At the RPA@r2SCAN level, AuCu2La [R3m] shows a formation enthalpy of -0.32 eV/atom. At the DFT (r2SCAN) level, SeSn4Te3 [P4/mmm] shows a formation enthalpy of -0.28 eV/atom.